Simulation summary

trigonal RuNiCuAl₃ (space group P3m1, #156) was studied in TPSS (remark: doubtful: it includes the strain energy of another functional's geometry), where its formation energy equals -0.51 eV per atom.
Within DFT-PBE, cubic ZnTiPt₂ (space group Fm3̄m, #225) is found to have a formation energy of -0.74 eV per atom.
Within DFT-PBEsol, tetragonal LiFeP (space group P4/nmm, #129) is found to have a formation energy of -0.72 eV per atom.
Ca2Ga2O5 (space group Ima2) was studied in DFT-PBE, where its formation energy equals -2.36 eV per atom.
tetragonal Sc₆AlB₂Sb (space group P4/mmm, #123) was studied in DFT-PBE (remark: doubtful: it includes the strain energy of another functional's geometry), where its formation energy equals -0.54 eV per atom.
tetragonal Ge₃Si₇ (space group I4̄m2, #119) was studied in DFT (r2SCAN), where its formation energy equals 0.01 eV per atom.
monoclinic GeSnO₄ (space group P2₁/m, #11) was studied in DFT-PBE (remark: doubtful: it includes the strain energy of another functional's geometry), where its formation energy equals -1.34 eV per atom.
orthorhombic TiMo (space group Cmmm, #65) was studied in DFT (LDA), where its formation energy equals -0.12 eV per atom.